O vacancy near the interface of SiO2 on Si-strained Si0.75Ge0.25(110), z = 2.4 Å into a-SiO2 (z = 0 at interface 1), bonding neighbors: 2 Si / TASK (remark: one site in one model; not converged with the cell's size; the same calculation in HSE06 missed its lab check) / effective correlation energy U (charge +1) -2.73 eV
N replacing O near the interface of an amorphous SiO2 layer on amorphous InGaZnO4, 6.5 Å deep in the a-InGaZnO4 layer measured from interface 1, bonded to 1 Ga, 1 In and 1 Zn / HISS (remark: one site in one model; includes a wider rearrangement of the stack; not converged with the cell's size; an unsure charge correction; its depth differs with its charge; the same calculation in HSE06 missed its lab check) / effective correlation energy U (charge +2) 0.22 eV
interstitial oxygen near the HfO2/Ge(001) heterointerface, 0.5 Å into the Ge from interface 1, the upper (001) face of Ge against HfO2, bonded to 2 Ge at charge +2, bonded to 1 Ge + 1 Hf at charge -2 / HSE06 (remark: one site in one model; includes a wider rearrangement of the stack; the defect moves or rebonds away from this site; not converged with the cell's size; its depth differs with its charge; this method missed its lab check) / effective correlation energy U (charge 0) 1.73 eV / effective correlation energy U (charge -1) -1.45 eV
Ge vacancy near the SiO2/Si0.5Ge0.5(001) interface (Si0.5Ge0.5 strained to Si), depth in Si0.5Ge0.5 = 4.9 Å relative to interface 1, first-shell neighbours 2×Ge, 2×Si / HISS (remark: one site in one model; the same calculation in HSE06 missed its lab check) / effective correlation energy U (charge 0) 0.32 eV
H interstitial near where Al2O3 meets the (0001) face of Al0.25Ga0.75N, z = 4.8 Å into the a-Al2O3 from interface 1, Al0.25Ga0.75N Ga face (0001) against amorphous Al2O3, coordination 1 O (q = +1) and 1 Al (q = -1) / HISS (remark: one site in one model; the H stays a proton, with its electrons on the stack's own atoms; the same calculation in HSE06 missed its lab check) / effective correlation energy U (charge 0) -3.05 eV
interstitial O near the interface of amorphous Al2O3 on amorphous InGaZn4O7, 6.4 Å into the amorphous InGaZn4O7 from interface 2, bonded to 3 In at charge 0, bonded to 3 In at charge -2 / TASK (remark: one site in one model; includes a wider rearrangement of the stack; the defect moves or rebonds away from this site; not converged with the cell's size; its depth differs with its charge; the same calculation in HSE06 missed its lab check) / effective correlation energy U (charge -1) -0.62 eV
an As vacancy near the interface of HfO2 on GaAs(110), 7.1 Å into the GaAs from interface 1, the upper (110) face of GaAs against HfO2, at a site bonded to 4 Ga / HISS (remark: one site in one model; the same calculation in HSE06 missed its lab check) / effective correlation energy U (charge +2) -0.30 eV / effective correlation energy U (charge +1) 1.03 eV / effective correlation energy U (charge 0) -0.10 eV
In vacancy near the interface of Al2O3 on cation-terminated In0.5Ga0.5As(001), 9.3 Å into the In0.5Ga0.5As from interface 2, the lower cation-terminated (001) face of In0.5Ga0.5As against Al2O3, at a site bonded to 4 As / TASK (remark: one site in one model; the defect moves or rebonds away from this site; the same calculation in HSE06 missed its lab check) / effective correlation energy U (charge +2) -0.58 eV